Simulation summary

DFT (PBEsol) predicts that Mg3La3Cu3As5P in P31m has an orientationally averaged effective hole mass (harmonic average) of 0.327 m_0 and a mixing enthalpy with respect to P3m1 MgLaCuP₂ and P3m1 MgLaCuAs₂ of 4.416 meV per atom.

optB88-vdW predicts that monoclinic ZrV₂Te₆ in C2/m, #12 has a density of states within about 0.2 eV of the Fermi energy of 0.696 states/eV per atom, a spin polarization ratio near the Fermi energy of 62.52 % and a largest on-site spin moment of 1.510 Bohr magnetons.

r2SCAN meta-GGA predicts that the (0001) surface of Mg4Pt3 in R-3m (14.1 Å film) has a surface energy γ of 1.0 J m⁻².

r2SCAN meta-GGA predicts that the (010) facet of orthorhombic Ta₅Rh in Cmmm, #65 (slab thickness = 13.6 Å) has a density of states within about 0.2 eV of the Fermi energy of 0.903 states/eV per atom.

r2SCAN+SOC predicts that the (110) facet of orthorhombic Sr₂IrGe in Amm2, #38 (slab thickness = 9.5 Å) (remark: doubtful: it includes the strain energy of another functional's geometry) has a surface energy γ of 0.8 J m⁻².

HSE06 hybrid DFT gives a Hf_Zr center (site 2 of 2) in rhombohedral ZrMoN₂ in R-3, #148 (1 out of 12) an energy of substitution of 0.0 eV.

DFT (PBEsol) predicts that the (100) facet of orthorhombic iron(II) sulphate (FeSO₄) in Pmn2₁, #31 (slab thickness = 11.9 Å) (remark: not the ground state) has a net magnetic moment μ of 0.7 μB per atom.

HSE12s predicts that a (001)-oriented slab of calcium fluorotitanate (CaTiF₆) (with a thickness of about 8 Å) has a calculated energy band gap of 7.6 eV.

DFT (PBEsol) gives a (100)-oriented slab of RuAl₈ (parent-cubic {110} orientation, with a thickness of about 13 Å) a work function of 3.9 eV.

r2SCAN-L gives orthorhombic Sc₂Ag₂Al in Cmmm, #65 a density of states within about 0.2 eV of the Fermi energy of 0.825 states/eV per atom.

r2SCAN meta-GGA predicts that Cd substituting for Ag (13-fold site) in TiAg2Cu3Al4 in Cm (1 in 6) has a unit-cell edge length a of 13.04 Å, a cell length b of 4.167 Å, a length of lattice vector c of 6.444 Å, a mean dopant-site bond length (CN = 13) of 2.887 Å and a relative change in volume per atom of 1.037 %.

r2SCAN meta-GGA gives the (100) facet of tetragonal Pt₂NiZn in I4/mmm, #139 (slab thickness = 9.7 Å) a work function of 5.0 eV.

r2SCAN+D4+SOC gives In4AlP2As3 in Cm (remark: doubtful: it includes the strain energy of another functional's geometry) a formation energy per atom of -0.4 eV per atom.

r2SCAN+SOC predicts that monoclinic YWN₃ in C2/m, #12 has an orientationally averaged effective hole mass (harmonic average) of 1.349 m_0.

r2SCAN meta-GGA gives the (110) facet of monoclinic YCuSi₃ in P2/m, #10 (slab thickness = 8.4 Å) an average nearest-neighbour interatomic distance of 2.409 Å, a film thickness measured between the outermost atomic centers of 7.252 Å and a shortest interatomic distance d_min of 2.251 Å.

optB88-vdW predicts that Al substituting for As in BaSbAs in P3m1 (1 in 9) (remark: doubtful: the cells may differ in a second way, such as a distortion that only some of them made, so their differences needn't come from the stated change) has a density of states within about 0.4 eV of the Fermi energy of 0.423 states/eV per atom.

PET-MAD-S 1.6 (machine-learned potential) gives Sc5Se4S in I4/m a min. optical phonon freq. at Γ (imag. as negative) of 81.41 1/cm.

HSE06 hybrid DFT predicts that a Mo_Ti center in Ti₂ZnN MAX phase (1 out of 16) has a density of states within about 0.4 eV of the Fermi energy of 0.377 states/eV per atom.

HISS+SOC gives the (110) surface of TiNbPdZn in P4mm (5.9 Å film) (remark: doubtful: it includes the strain energy of another functional's geometry) a surface energy γ of 1.9 J m⁻².

DFT (PBEsol) gives TaCo5Cu2 in I4/mmm (remark: doubtful: it relaxed to a cell whose proportions differ from the given one's by over 8%) an average volume per atom of 11 Å3/atom.

PET-OMat-S (machine-learned potential) gives B substituting for Si in TiOsRuSi in F-43m (1 in 8) an energy of substitution of 2.6 eV.

DFT (PBEsol) predicts that In substituting for Zn in ilmenite-type ZnTiO3 in R-3 (1 in 8) (remark: doubtful) has a total magnetic moment per cell of 0.336 Bohr magnetons and a largest on-site spin moment of 0.031 Bohr magnetons.

r2SCAN meta-GGA gives the (100) facet of orthorhombic ordered Na₀.₈Li₀.₂I in Immm, #71 (slab thickness = 4.4 Å) a CBM depth below vacuum of 1.9 eV.

DFT (PBEsol) gives a neutral C vacancy in YMn2Ga2C in P4/mmm (24-atom cell, from the pure elements) a formation energy of 1.3 eV.